DFT results

Task: estimate the HSE06 on r2SCAN geometries result for a Ga atom (bonded to 4 O; to 5 O without the defect; 2.23 Å from the defect) at an O vacancy (charge +2; the missing O was bonded to 1 In and 3 Ga; nearest metals Ga at 2.2 Å, Ga at 2.3 Å, Ga at 2.3 Å, In at 2.7 Å and Ga at 3.0 Å) in amorphous InGaO_x (In/Ga = 1/1) (remark: such values missed their lab check; a learned potential made the glass).
Answer: quadrupole coupling C_Q of ⁷¹Ga -16.5 MHz